Calculations on (cyclopentadienyl)tris(dimethylamido)hafnium adsorbed on a full inhibitor layer of thiophene (bound by thiophene → C4H3S* + ½ H2; 4.7 per nm²), less one molecule per cell, on bare (111) face of copper (surface cell area 1.48 nm²) with r2SCAN+rVV10 (remark: the inhibitors move aside, over an unknown barrier) yield a nearest-neighbour distance from the molecule's N to inhibitor H of 2.47 angstrom, a height of the precursor Hf atom above the topmost heavy atom of the undisturbed layer of 2.2 angstrom and a total Bader charge of the adsorbed molecule of -0.02 e.